Relaxed structures from a DFT study of these cases:
- a Si vacancy with added 3 H near the interface of nitrided SiO2 on 4H-SiC(11-20)
- a Si vacancy near the interface of nitrided SiO2 on 4H-SiC(11-20)

They can include metastable forms and reference structures, such as a clean host or a free molecule. Learned potentials proposed many of the starting structures, and made any amorphous part.

A periodic cell (C68H7N12O60Si106, charge +2, net moment 1 μB), relaxed in r2SCAN:
253
Lattice="10.6618 0 0 0 10.0772 0 0.2082 1.0451 27.3764" pbc="T T T"
Si 2.652 0.165 0.573
C 2.744 2.123 0.556
Si 0.968 2.874 0.623
Si 8.035 0.396 0.706
Si 9.964 5.378 0.663
Si 6.214 7.811 0.691
C 6.319 9.685 0.691
Si 6.287 2.851 0.766
Si 4.605 5.282 0.761
Si 0.951 7.831 0.755
N 7.87 2.145 0.909
N 0.891 4.635 0.852
N 6.228 4.601 0.895
N 4.642 7.032 0.908
N 10.027 7.128 0.898
N 1.026 9.595 0.855
C 0.06 2.123 2.131
C 8.952 4.663 2.123
C 7.219 7.168 2.148
C 3.632 9.654 2.126
Si 0.088 0.237 2.155
Si 5.391 0.262 2.178
C 5.365 2.143 2.24
Si 3.596 2.741 2.188
Si 8.926 2.775 2.165
C 3.6 4.638 2.216
Si 1.832 5.267 2.193
Si 7.18 5.282 2.185
C 1.889 7.148 2.22
Si 3.66 7.749 2.191
Si 8.995 7.795 2.166
C 8.976 9.695 2.153
Si 2.734 0.217 3.693
Si 8.084 0.247 3.718
C 2.709 2.115 3.723
C 8.079 2.147 3.748
Si 0.928 2.75 3.715
C 0.95 4.641 3.748
Si 9.831 5.28 3.717
C 9.843 7.179 3.747
Si 0.972 7.789 3.742
Si 6.314 7.796 3.715
C 0.953 9.681 3.741
C 6.298 9.688 3.723
Si 6.28 2.767 3.754
C 6.301 4.659 3.757
Si 4.503 5.271 3.753
C 4.53 7.171 3.765
Si 0.071 0.239 5.272
Si 5.406 0.241 5.257
C 0.06 2.131 5.274
C 5.393 2.133 5.286
Si 3.604 2.752 5.271
Si 8.942 2.763 5.287
C 3.617 4.64 5.29
C 8.951 4.65 5.274
Si 1.831 5.271 5.283
Si 7.169 5.284 5.286
C 1.852 7.167 5.29
C 7.184 7.176 5.273
Si 3.632 7.796 5.28
Si 8.963 7.8 5.275
C 3.623 9.684 5.265
C 8.953 9.687 5.277
C 2.721 2.134 6.819
C 8.055 2.137 6.829
Si 0.938 2.76 6.821
Si 6.271 2.765 6.824
C 0.949 4.646 6.826
C 6.283 4.651 6.827
Si 4.497 5.279 6.828
Si 9.83 5.282 6.82
C 4.512 7.173 6.831
C 9.842 7.174 6.823
Si 0.961 7.798 6.818
Si 6.291 7.802 6.803
C 0.952 9.685 6.83
C 6.282 9.688 6.811
Si 2.729 10.319 6.806
Si 8.064 10.322 6.813
C 7.172 7.179 8.347
Si 5.392 10.326 8.341
C 5.382 2.14 8.354
C 10.714 2.135 8.361
Si 3.6 2.766 8.371
Si 8.932 2.762 8.376
C 8.941 4.649 8.362
C 3.611 4.652 8.366
Si 1.828 5.281 8.367
Si 7.161 5.288 8.367
C 1.848 7.174 8.357
Si 3.623 7.804 8.364
Si 8.954 7.801 8.355
C 3.611 9.692 8.361
C 8.944 9.688 8.365
Si 10.724 10.32 8.37
C 2.707 2.142 9.913
C 8.039 2.139 9.916
Si 0.925 2.759 9.913
Si 6.26 2.776 9.895
C 0.939 4.645 9.899
C 6.274 4.658 9.902
Si 4.493 5.289 9.912
Si 9.821 5.277 9.911
C 4.509 7.185 9.915
C 9.854 7.17 9.884
Si 0.96 7.799 9.891
Si 6.286 7.81 9.883
C 0.946 9.688 9.925
C 6.275 9.697 9.881
Si 2.719 10.326 9.906
Si 8.058 10.322 9.91
C 7.246 7.157 11.344
C 10.703 2.131 11.447
C 5.365 2.191 11.426
C 3.61 4.667 11.442
Si 1.82 5.277 11.444
C 1.831 7.182 11.421
Si 8.993 7.8 11.425
Si 5.373 10.355 11.388
Si 8.917 2.744 11.476
Si 3.572 2.782 11.47
C 8.926 4.634 11.454
Si 7.151 5.283 11.456
Si 3.609 7.812 11.456
C 3.598 9.71 11.457
C 8.947 9.69 11.45
Si 10.725 10.313 11.488
H 6.824 7.562 12.261
C 6.283 10.001 12.939
C 2.662 2.16 13.046
Si 0.885 2.731 13.027
Si 6.24 2.792 13.009
C 0.925 4.633 12.983
C 6.268 4.696 13.035
Si 4.47 5.305 13.021
Si 9.833 5.281 12.981
C 4.424 7.177 13.031
C 9.866 7.167 12.969
Si 0.978 7.79 12.994
Si 8.104 10.282 13.039
Si 2.699 10.352 13.016
C 8.017 2.139 13.059
H 5.445 7.549 13.073
C 0.946 9.682 13.084
N 10.576 2.008 14.333
N 5.21 2.194 14.302
N 3.475 4.639 14.319
N 1.966 7.114 14.274
Si 1.871 5.375 14.436
N 9.029 9.576 14.376
Si 5.319 10.511 14.426
Si 3.619 2.898 14.507
Si 7.25 5.353 14.535
N 7.428 7.092 14.544
Si 3.537 7.841 14.516
Si 9.002 7.811 14.511
C 3.63 9.712 14.497
Si 9.002 2.769 14.576
C 9.011 4.668 14.571
Si 10.617 10.337 14.596
H 6.703 7.603 15.036
H 3.118 10.078 15.399
O 6.328 10.053 15.589
H 8.415 2.257 15.83
O 6.41 4.842 15.813
O 0.945 5.082 15.751
O 9.842 7.125 15.753
O 4.198 7.333 15.904
O 3.108 2.524 16.012
Si 10.024 5.496 15.956
O 0.472 9.896 16.089
O 4.126 4.671 17.145
Si 6.388 9.998 17.188
Si 5.713 5.014 17.252
Si 3.306 3.311 17.447
O 9.53 5.049 17.421
Si 4.629 7.579 17.452
O 5.131 9.101 17.646
O 7.772 9.317 17.588
O 6.393 1.412 17.746
O 5.843 6.547 17.736
Si 0.541 9.954 17.737
O 0.38 1.426 18.129
O 1.872 3.568 18.104
O 6.382 3.982 18.283
O 1.966 9.418 18.276
O 4.202 2.476 18.515
O 3.411 7.305 18.465
O 10.079 9.114 18.559
Si 5.81 2.537 18.73
Si 0.921 2.639 19.033
Si 9.858 5 19.012
Si 8.53 9.254 19.016
O 0.424 6.016 19.325
Si 2.743 8.482 19.358
O 10.291 3.508 19.454
O 7.887 7.995 19.793
O 8.598 5.467 19.919
O 8.266 10.565 19.937
O 3.956 9.269 20.07
O 6.292 2.278 20.228
O 1.804 2.126 20.278
O 1.776 7.889 20.508
Si 0.656 6.761 20.752
Si 8.425 6.842 20.781
Si 7.209 1.167 20.972
O 9.895 7.374 21.242
Si 4.569 9.746 21.483
O 6.157 10.103 21.466
Si 2.36 1.803 21.745
O 3.756 1.014 21.83
O 1.046 5.682 21.9
O 7.457 6.609 22.044
O 8.059 1.931 22.123
O 1.189 0.939 22.472
O 2.656 3.139 22.619
O 9.693 4.085 22.636
O 4.301 8.561 22.55
O 7.012 4.191 22.943
Si 8.336 3.25 23.03
Si 0.191 5.12 23.159
Si 6.842 5.766 23.296
O 5.309 6.277 23.572
Si 4.955 7.855 23.841
O 10.191 6.331 23.973
O 6.407 8.511 24.052
Si 1.041 10.813 24.065
Si 2.325 3.362 24.183
O 1.208 4.508 24.25
O 10.156 10.685 24.445
O 1.928 9.556 24.524
O 8.603 2.765 24.565
O 7.694 5.958 24.677
O 1.674 2.025 24.824
O 7.578 10.503 25.034
O 3.614 3.725 25.079
Si 9.105 6.632 25.102
O 8.906 8.234 25.05
Si 8.916 1.312 25.182
O 4.039 8.197 25.152
Si 7.451 8.911 25.184
Si 2.876 9.148 25.757
Si 4.065 3.985 26.595
O 9.544 6.104 26.58
O 6.927 8.377 26.619
O 3.415 10.471 26.614
O 9.2 1.311 26.778
O 5.615 3.465 26.826
H 0.424 3.597 26.774
O 4.126 5.611 26.841
O 1.917 8.35 26.8
H 5.997 11.072 27.169

A periodic cell (C68H7N12O60Si106, charge -1), relaxed in r2SCAN:
253
Lattice="10.6618 0 0 0 10.0772 0 0.2082 1.0451 27.3764" pbc="T T T"
Si 2.637 0.17 0.599
C 2.725 2.132 0.56
Si 0.949 2.882 0.637
Si 8.017 0.402 0.728
Si 9.952 5.387 0.682
Si 6.199 7.817 0.711
C 6.304 9.691 0.7
Si 6.268 2.854 0.782
N 0.878 4.645 0.849
Si 4.589 5.287 0.778
Si 0.938 7.842 0.771
N 1.006 9.606 0.847
N 7.854 2.153 0.905
N 6.213 4.607 0.893
N 4.624 7.04 0.902
N 10.011 7.138 0.894
C 0.042 2.129 2.129
C 8.935 4.669 2.12
C 7.206 7.173 2.147
C 3.62 9.66 2.125
Si 0.077 0.239 2.171
Si 5.377 0.265 2.201
C 5.348 2.148 2.242
Si 3.583 2.746 2.204
Si 8.912 2.778 2.176
C 3.584 4.643 2.217
Si 1.82 5.274 2.204
Si 7.165 5.285 2.197
C 1.876 7.155 2.217
Si 3.647 7.754 2.209
Si 8.981 7.8 2.18
C 8.963 9.702 2.154
Si 2.72 0.22 3.713
Si 8.07 0.249 3.737
C 2.694 2.119 3.724
C 8.064 2.153 3.747
Si 0.918 2.753 3.724
C 0.936 4.646 3.744
Si 9.822 5.284 3.728
C 9.832 7.186 3.744
Si 6.3 7.8 3.732
C 0.939 9.688 3.737
C 6.287 9.693 3.725
Si 6.271 2.768 3.764
C 6.286 4.662 3.754
Si 4.495 5.276 3.763
C 4.518 7.177 3.762
Si 0.959 7.795 3.755
Si 0.061 0.241 5.285
Si 5.395 0.241 5.275
C 0.05 2.135 5.272
C 5.381 2.136 5.284
Si 3.6 2.752 5.278
Si 8.938 2.763 5.292
C 3.605 4.642 5.286
C 8.94 4.653 5.269
Si 1.827 5.274 5.287
Si 7.165 5.285 5.291
C 1.843 7.172 5.283
C 7.177 7.179 5.268
Si 3.622 7.798 5.292
Si 8.951 7.802 5.286
C 3.615 9.687 5.261
C 8.946 9.691 5.275
C 2.716 2.134 6.816
C 8.048 2.139 6.825
Si 0.94 2.758 6.82
Si 6.27 2.762 6.827
C 0.942 4.647 6.819
C 6.275 4.651 6.82
Si 4.498 5.278 6.829
Si 9.83 5.282 6.82
C 4.507 7.175 6.823
C 9.838 7.176 6.814
Si 0.953 7.798 6.824
Si 6.283 7.801 6.812
C 0.947 9.687 6.823
C 6.278 9.689 6.809
Si 2.723 10.317 6.818
Si 8.055 10.322 6.824
C 1.847 7.174 8.346
C 7.171 7.179 8.334
C 5.381 2.136 8.35
C 10.713 2.135 8.354
Si 3.606 2.76 8.368
Si 8.936 2.76 8.373
C 3.609 4.649 8.358
C 8.939 4.65 8.352
Si 1.833 5.279 8.362
Si 7.164 5.285 8.362
Si 3.62 7.799 8.368
Si 8.949 7.799 8.357
C 3.611 9.689 8.355
C 8.944 9.689 8.357
Si 5.389 10.321 8.355
Si 10.72 10.318 8.375
C 2.712 2.134 9.905
C 8.044 2.138 9.909
Si 0.933 2.755 9.905
Si 6.266 2.768 9.892
C 0.94 4.643 9.889
C 6.275 4.648 9.885
Si 4.502 5.28 9.903
Si 9.826 5.278 9.902
C 4.512 7.179 9.903
C 9.857 7.174 9.869
Si 0.96 7.795 9.887
Si 6.289 7.805 9.882
C 0.948 9.685 9.916
C 6.277 9.693 9.882
Si 2.723 10.317 9.911
Si 8.057 10.32 9.911
C 7.256 7.137 11.312
C 10.709 2.128 11.435
C 5.379 2.17 11.419
C 8.934 4.634 11.437
C 3.61 4.651 11.426
Si 1.83 5.272 11.429
Si 7.161 5.275 11.435
C 1.842 7.179 11.406
Si 3.619 7.802 11.449
Si 8.993 7.798 11.421
C 8.94 9.695 11.446
Si 5.392 10.35 11.415
Si 3.591 2.77 11.453
Si 8.927 2.753 11.468
C 3.611 9.702 11.451
Si 10.718 10.309 11.48
H 6.848 7.477 12.257
C 9.881 7.176 12.948
C 2.666 2.149 13.033
C 8.033 2.157 13.043
Si 0.891 2.727 13.01
Si 6.255 2.813 12.988
C 0.928 4.631 12.967
C 6.266 4.698 13.01
Si 4.466 5.28 12.999
Si 9.835 5.293 12.964
C 4.414 7.136 13.021
Si 0.975 7.787 12.975
C 6.283 9.875 12.966
Si 2.704 10.341 13.006
Si 8.083 10.326 13.034
H 5.46 7.399 13.115
C 0.953 9.678 13.072
H 6.259 8.812 13.193
N 10.586 2.003 14.32
N 5.212 2.207 14.272
N 3.472 4.627 14.315
N 1.967 7.115 14.258
Si 1.87 5.375 14.411
N 7.377 7.114 14.447
N 9.014 9.587 14.356
Si 5.333 10.536 14.394
Si 9.01 2.789 14.542
Si 3.625 2.893 14.471
Si 7.256 5.453 14.489
Si 3.545 7.828 14.495
Si 8.897 7.79 14.471
C 3.651 9.703 14.489
C 9.021 4.668 14.552
Si 10.592 10.326 14.558
H 3.125 10.063 15.384
O 6.329 10.18 15.605
O 0.945 5.106 15.742
O 9.806 7.141 15.729
H 8.432 2.271 15.804
O 6.454 4.814 15.778
Si 10.011 5.521 15.9
O 4.12 7.316 15.928
O 3.126 2.514 16
O 0.458 9.908 16.081
O 4.158 4.668 17.132
Si 5.754 5.008 17.19
Si 6.404 10 17.171
Si 3.333 3.314 17.409
O 9.551 5.076 17.402
Si 4.655 7.562 17.422
O 5.164 9.08 17.636
O 7.797 9.333 17.581
O 5.862 6.529 17.723
Si 0.548 9.958 17.705
O 6.418 1.369 17.85
O 0.415 1.426 18.142
O 1.906 3.58 18.097
O 6.403 3.98 18.259
O 1.97 9.4 18.252
O 4.213 2.487 18.509
O 3.473 7.31 18.504
O 10.098 9.144 18.584
Si 5.82 2.555 18.73
Si 0.948 2.659 19.012
Si 9.882 5.023 18.972
Si 8.54 9.284 19.003
O 0.45 6.034 19.321
Si 2.765 8.494 19.335
O 10.321 3.534 19.439
O 7.902 8.028 19.801
O 8.633 5.49 19.909
O 8.271 10.588 19.948
O 3.939 9.336 20.064
O 1.813 2.161 20.287
O 6.293 2.338 20.251
O 1.804 7.904 20.506
Si 0.675 6.784 20.738
Si 8.447 6.864 20.763
Si 7.208 1.206 20.959
O 9.915 7.397 21.236
Si 4.564 9.785 21.474
O 6.15 10.147 21.464
Si 2.354 1.833 21.752
O 3.749 1.042 21.863
O 1.052 5.711 21.905
O 7.479 6.628 22.031
O 8.064 1.957 22.123
O 1.178 0.972 22.477
O 4.308 8.584 22.531
O 2.646 3.168 22.631
O 9.694 4.113 22.646
O 7.014 4.219 22.938
Si 8.336 3.275 23.032
Si 0.19 5.156 23.161
Si 6.851 5.798 23.285
O 5.313 6.307 23.549
Si 4.946 7.884 23.833
O 10.184 6.366 23.972
O 6.399 8.535 24.053
Si 1.028 10.842 24.071
Si 2.317 3.391 24.198
O 1.207 4.546 24.254
O 10.139 10.716 24.441
O 1.916 9.586 24.524
O 8.594 2.789 24.566
O 7.694 5.986 24.666
O 1.649 2.058 24.825
O 8.891 8.261 25.048
O 7.564 10.526 25.013
O 3.607 3.744 25.088
Si 9.102 6.661 25.114
O 4.015 8.221 25.13
Si 8.899 1.335 25.193
Si 7.435 8.937 25.196
Si 2.858 9.171 25.77
Si 4.046 3.993 26.62
O 9.54 6.124 26.577
O 6.907 8.401 26.619
O 3.399 10.491 26.612
O 9.173 1.319 26.779
O 5.599 3.475 26.827
H 0.415 3.617 26.777
O 4.115 5.622 26.842
O 1.893 8.367 26.792
H 5.973 11.083 27.186

A periodic cell (C68H7N12O60Si106, charge +4, net moment 1 μB), relaxed in r2SCAN:
253
Lattice="10.6618 0 0 0 10.0772 0 0.2082 1.0451 27.3764" pbc="T T T"
Si 2.64 0.166 0.579
C 2.733 2.123 0.553
Si 0.959 2.874 0.615
Si 8.023 0.39 0.713
Si 9.96 5.38 0.662
Si 6.199 7.811 0.69
C 6.309 9.682 0.697
Si 6.28 2.846 0.764
N 0.882 4.635 0.848
Si 4.596 5.278 0.757
Si 0.94 7.837 0.753
N 7.862 2.14 0.908
N 6.219 4.597 0.892
N 4.63 7.029 0.908
N 10.017 7.129 0.898
N 1.013 9.598 0.851
C 0.051 2.121 2.128
C 8.943 4.66 2.118
C 7.21 7.165 2.146
C 3.624 9.652 2.126
Si 0.079 0.234 2.153
Si 5.38 0.258 2.184
C 5.356 2.139 2.241
Si 3.591 2.737 2.18
Si 8.923 2.77 2.156
C 3.59 4.633 2.212
Si 1.829 5.266 2.182
Si 7.175 5.278 2.176
C 1.88 7.147 2.216
Si 3.649 7.747 2.19
Si 8.984 7.793 2.162
C 8.968 9.692 2.158
Si 2.724 0.211 3.689
Si 8.075 0.241 3.715
C 2.703 2.11 3.725
C 8.072 2.141 3.748
Si 0.928 2.744 3.7
Si 6.281 2.759 3.741
C 0.943 4.636 3.744
Si 4.503 5.266 3.738
Si 9.831 5.274 3.701
C 9.838 7.174 3.746
Si 0.963 7.786 3.732
Si 6.304 7.79 3.708
C 0.945 9.678 3.741
C 6.293 9.681 3.731
C 6.292 4.651 3.754
C 4.525 7.166 3.765
Si 0.066 0.232 5.261
Si 5.397 0.232 5.251
C 0.059 2.124 5.277
C 5.389 2.124 5.29
Si 3.609 2.743 5.251
Si 8.95 2.752 5.265
C 3.613 4.632 5.289
C 8.948 4.64 5.271
Si 1.837 5.264 5.26
Si 7.176 5.272 5.262
C 1.85 7.161 5.287
C 7.184 7.166 5.274
Si 3.624 7.79 5.267
Si 8.958 7.791 5.259
C 3.62 9.677 5.27
C 8.951 9.678 5.283
C 2.725 2.125 6.827
C 8.055 2.123 6.831
Si 0.95 2.748 6.793
Si 6.28 2.748 6.798
C 0.954 4.635 6.825
C 6.283 4.636 6.824
Si 4.508 5.266 6.799
Si 9.845 5.266 6.786
C 4.516 7.164 6.835
C 9.849 7.16 6.819
Si 0.961 7.788 6.795
Si 6.286 7.79 6.777
C 0.952 9.675 6.835
C 6.282 9.674 6.826
Si 2.724 10.312 6.79
Si 8.058 10.31 6.796
Si 8.948 2.74 8.339
Si 3.611 2.756 8.345
Si 1.846 5.263 8.334
Si 7.183 5.258 8.321
C 7.187 7.157 8.343
Si 3.622 7.796 8.334
Si 8.964 7.784 8.317
Si 5.382 10.31 8.327
Si 10.718 10.309 8.347
C 5.387 2.121 8.367
C 10.721 2.121 8.365
C 3.624 4.643 8.368
C 8.953 4.628 8.357
C 1.858 7.161 8.36
C 3.608 9.683 8.379
C 8.944 9.667 8.373
Si 6.291 7.785 9.809
C 2.718 2.148 9.932
C 8.046 2.106 9.916
Si 0.934 2.744 9.886
Si 6.277 2.746 9.864
C 0.963 4.629 9.904
C 6.29 4.64 9.894
Si 9.854 5.238 9.864
Si 4.511 5.27 9.878
C 9.863 7.14 9.874
C 4.54 7.173 9.941
Si 0.971 7.786 9.857
C 0.931 9.673 9.936
C 6.28 9.656 9.935
Si 2.695 10.337 9.881
Si 8.053 10.299 9.881
N 7.313 7.066 11.249
C 5.386 2.156 11.445
Si 8.922 2.698 11.441
C 8.95 4.597 11.444
Si 7.204 5.212 11.381
Si 1.855 5.257 11.417
C 1.853 7.169 11.429
Si 9.03 7.749 11.372
Si 3.586 7.857 11.38
Si 5.317 10.351 11.363
C 10.701 2.103 11.457
Si 3.587 2.789 11.463
C 3.662 4.698 11.46
C 8.905 9.619 11.477
C 3.569 9.722 11.474
Si 10.706 10.291 11.472
H 6.819 7.417 12.121
Si 9.878 5.208 12.945
C 9.858 7.111 12.93
Si 0.892 2.711 13.009
Si 6.26 2.809 12.97
C 0.965 4.614 12.98
C 6.342 4.751 13.014
Si 4.547 5.352 12.999
Si 0.981 7.769 12.966
Si 7.994 10.213 12.978
Si 2.667 10.368 13.02
C 7.981 2.049 13.061
C 2.67 2.169 13.071
C 4.612 7.376 13.098
C 5.725 8.217 13.068
C 0.919 9.649 13.095
C 6.13 9.58 13.078
N 1.992 7.113 14.242
N 10.569 1.952 14.332
N 5.222 2.224 14.273
N 3.542 4.702 14.3
Si 1.908 5.37 14.415
N 8.923 9.457 14.439
Si 5.196 10.571 14.403
Si 9.002 2.71 14.53
Si 3.626 2.958 14.503
Si 7.369 5.401 14.498
Si 8.89 7.509 14.451
C 9.069 4.587 14.565
Si 3.491 7.893 14.578
C 3.567 9.757 14.585
Si 10.673 10.305 14.601
H 8.459 9.703 15.321
H 3.02 10.151 15.451
H 6.833 1.284 15.673
O 1.001 5.091 15.744
O 6.403 10.472 15.666
H 8.392 2.195 15.801
O 6.495 5.073 15.806
O 9.752 7.016 15.752
O 4.145 7.291 15.907
O 3.172 2.597 16.026
Si 10.067 5.396 15.984
O 0.416 9.87 16.105
O 4.186 4.739 17.116
Si 5.765 5.108 17.253
O 9.578 4.966 17.437
Si 4.578 7.583 17.448
O 5.048 9.151 17.436
Si 6.339 10.052 17.364
Si 3.337 3.402 17.473
O 7.737 9.353 17.594
O 5.844 6.636 17.767
Si 0.543 10.004 17.774
O 6.36 1.455 17.881
O 0.407 1.491 18.081
O 1.889 3.624 18.1
O 6.449 4.033 18.225
O 1.969 9.458 18.276
O 3.378 7.345 18.461
O 4.231 2.61 18.568
O 10.055 9.174 18.55
Si 5.826 2.665 18.83
Si 0.955 2.674 19.049
Si 9.885 5.013 19.052
Si 8.526 9.291 19.065
O 0.431 6.06 19.321
Si 2.739 8.529 19.387
O 10.329 3.528 19.498
O 7.864 8.021 19.78
O 8.596 5.504 19.89
O 8.237 10.629 19.916
O 4.006 9.291 20.026
O 1.841 2.111 20.252
O 6.345 2.411 20.299
O 1.762 7.945 20.514
Si 0.648 6.804 20.767
Si 8.411 6.865 20.789
Si 7.226 1.235 21.02
O 9.879 7.432 21.206
O 6.159 10.16 21.426
Si 4.58 9.765 21.484
O 3.753 1.024 21.801
Si 2.354 1.814 21.758
O 1.029 5.72 21.895
O 7.439 6.621 22.028
O 8.106 1.953 22.151
O 1.18 0.946 22.455
O 4.319 8.56 22.513
O 2.647 3.157 22.605
O 9.708 4.113 22.65
O 7.024 4.208 22.933
Si 8.356 3.285 23.073
Si 0.198 5.156 23.182
Si 6.835 5.779 23.305
O 5.301 6.289 23.558
Si 4.948 7.868 23.84
O 10.187 6.375 23.966
O 6.4 8.531 24.034
Si 1.02 10.83 24.061
Si 2.329 3.384 24.184
O 1.241 4.558 24.245
O 10.132 10.709 24.419
O 1.915 9.579 24.513
O 8.607 2.794 24.597
O 7.699 5.979 24.665
O 1.645 2.055 24.797
O 8.89 8.263 25.046
O 7.559 10.528 25.016
O 3.625 3.717 25.071
Si 9.102 6.665 25.11
O 4.016 8.217 25.125
Si 8.904 1.323 25.195
Si 7.433 8.936 25.183
Si 2.856 9.164 25.755
Si 4.06 3.98 26.597
O 9.541 6.117 26.573
O 6.901 8.389 26.607
O 3.4 10.481 26.609
O 9.189 1.292 26.784
O 5.609 3.46 26.824
H 0.41 3.602 26.769
O 4.12 5.608 26.834
O 1.899 8.358 26.79
H 5.979 11.077 27.182
